{"formula": "bare Ru(0001)", "case": "surface Ru atom (bonded to 9 Ru, and to S of the adsorbate; 0.1 Å above the adsorbate-free surface's top heavy atom; one of 2 alike) beside intact adsorbed H2S, coverage 0.99 per nm²", "xc": "r2SCAN+rVV10", "remark": "at best metastable, as a reacted form is lower", "shortest bond length Ru-Ru [Å]": 2.62, "longest bond length Ru-Ru [Å]": 2.77, "bond length Ru-S (to the adsorbate) [Å]": 2.32}